At the rev-vdW-DF2 on r2SCAN+rVV10 geometries level, the reaction Si-O + CH3OH → Si-OCH3 + H-O of one molecule with one Si-O bond in a-SiO<sub>2</sub> (representative scissile bond of 1.62 Å, attacked Si center 4-fold coordinated by O, departing O 2-fold by Si with a bond angle of 142°) (remark: barely checked against measurements; a learned potential made the glass; probably about 0.2 eV too low, to judge by coupled cluster on molecules) shows a relative TS energy ΔE<sub>TS</sub> (w.r.t. the gas-phase reactant and guest-free glass) of 1.14 eV and a barrier height from the molecule's lowest-energy configuration adjacent to the bond of 1.56 eV.

At the r2SCAN on HSE06 geometries level, a Zn-site vacancy complexed with a H interstitial in wurtzite ZnO (+1 charge state, spin-1, near-Cs symmetry) shows a total spin population on the H atoms of 0.00 electrons, a total spin population on the O atoms of 1.80 electrons and a total spin population on the Zn atoms of 0.20 electrons.

At the rev-vdW-DF2 level, an ordered monolayer of the thiol C4H10S (R-SH → RS* + ½ H2, R = butyl) on pristine (111) facet of Ir (coverage 5.24 molecules nm⁻², 1 per surface cell) (remark: this kind of calculation missed its lab check) shows a SAM thickness (uncoated surface's top atom to molecules' top atom, H atoms excluded) of 7.1 Å.

At the DFT (LDA) level, the polar Pca2₁ phase of Hf<sub>0.5</sub>Zr<sub>0.5</sub>O<sub>2</sub> with 3.12 cat.% Sr and compensating vacancies on 1.56% of O sites (Zr<sub>16</sub>Hf<sub>15</sub>SrO<sub>63</sub> SQS (one configuration), (001) film, in-plane strain -2% biaxial, single domain, long axis labelled 1, polarization axis labelled 3 with its sense taken from the fluorite parent) (remark: not checked against measurements) shows an elastic constant C<sub>44</sub> of 90 GPa, an elastic constant C<sub>55</sub> of 97 GPa and an elastic constant C<sub>66</sub> of 136 GPa.

According to LAK on r2SCAN geometries, an O atom (neighbours Ga at 1.87 Å (which has 4 O), Ga at 1.88 Å (3 O), In at 2.15 Å (5 O); 3.97 Å from the defect) at an O vacancy holding one H (charge 0; as H on metal; the missing O was bonded to 3 In and 1 Ga; nearest metals In at 2.1 Å, In at 2.4 Å, Ga at 2.6 Å, In at 3.0 Å and In at 3.0 Å) in a-In–Ga–Zn–O with cation ratio In:Ga:Zn = 4:1:1 (remark: a learned potential made the glass; this form is never the stable one in HSE06) has a spin-up minus spin-down s-electron count in the atomic PAW sphere of 0.005 electrons and a spin-up minus spin-down p occupancy of the atom's PAW sphere of 0.055 electrons.

According to LAK ΔSCF on r2SCAN geometries, a metal with a share of the trapped electrons at interstitial H (charge -1; with two electrons trapped on metals) in non-crystalline InGaZnO<sub>4</sub> formed by cooling at 3 kelvin per picosecond (remark: not checked against measurements; a learned potential made the glass; some sites may ionize in a larger cell; most sites include a lasting rearrangement of the glass; most sites are probably less stable than at charge +1) has a 1-standard-deviation spread of the Ga 2p XPS chemical shift over the 10 sites at which that atom is gallium of 0.31 eV and a 1-standard-deviation spread of the Zn 2p XPS chemical shift over the 5 sites at which that atom is zinc of 0.13 eV.

According to r2SCAN on HSE06 geometries, a vacancy of Ga in wurtzite GaN (space group P63mc) (charge -2, spin 1/2, about Cs symmetry, nucleus: Ga with 4 N at 1.92 to 1.96 Å, 1.92 Å from the atom with the most spin, mean of 2 alike) (remark: the isotropic part lacks core polarization; in a test radical the isotropic part was over 25% off the all-electron value) has an A<sub>iso</sub>(⁶⁹Ga) of -102 MHz and a dipolar hyperfine coupling T(⁶⁹Ga) (A∥ = A<sub>iso</sub> + 2T) of 1.12 MHz.

At the r2SCAN+rVV10 level, F-terminated MgO(111) (initial bridging fluorine coverage 13.1 nm⁻²) with 2.2 O per nm² exchanged for 2 F each (0.92 nm² surface cell) (remark: a rebuilt layer, which a real surface needn't reach) shows a ΔV<sub>vac</sub> relative to the unmodified surface, referenced to the bulk-like potential in the slab interior of -1.41 eV.